DFT results

amorphous SiO2/HfO2 with a mixed-oxide dipole layer (75% La, 25% Al) was studied in r2SCAN meta-GGA (remark: a learned potential made the glass), where its ΔVt equals -0.486 V, its thickness increase equals 2.66 Å and its ΔE per cation vs. crystalline oxide equals -0.360 eV.
Within r2SCAN+rVV10, Ir(001) on LaAlO3(10−10) (rhombohedral perovskite structure) (remark: this method failed a lab check: a work of adhesion's change between two substrates) is found to have an interface separation energy of 1.36 J m⁻², a min(W_sep, 2γ_metal) of 1.36 J m⁻² and a wetting angle θ of 128 degrees.
Pm-3m TmAu(110)/Fd-3m Ge(110) was studied in r2SCAN+rVV10, where its shortest distance across the interface equals 2.69 Å and its interface dipole equals -0.932 eV.
Within r2SCAN+rVV10, P-421m BaS3(001)/Fm-3m Rb2TeCl6(100), fit 2 is found to have a work of separation per unit area of 0.250 J m⁻², a shortest distance across the interface of 3.21 Å and an interface dipole of 2.16 eV.
P4/mmm SrNb4O6(001)/R-3m KNdTe2(10-14) was studied in r2SCAN+rVV10, where its shortest distance across the interface equals 2.60 Å and its interface dipole equals -0.958 eV.
P63/mmc Ti3SiC2(0001) on F-43m InP(111)B was studied in r2SCAN+rVV10, where its shortest distance across the interface equals 2.44 Å and its interface dipole equals -0.416 eV.
Within r2SCAN+rVV10 with HSE06 band edges, the P42/mnm RuO2(100)/Fm-3m BaF2(111) interface, fit 3 (remark: this method failed a lab check: a barrier's change between two metals on one substrate) is found to have an electron injection barrier of 3.77 eV and a hole injection barrier of 5.07 eV.
the InAlP (25% In)/GaAsSb (6.25% Sb) interface on GaAs(001) was studied in HSE06 + spin-orbit coupling, where its conduction band offset ΔE_c (positive if lower in the first layer) equals 0.0277 eV, its valence band offset ΔE_v (positive if lower in the second layer) equals -0.943 eV, its theoretical bandgap of the first layer equals 2.05 eV and its theoretical bandgap of the second layer equals 1.13 eV.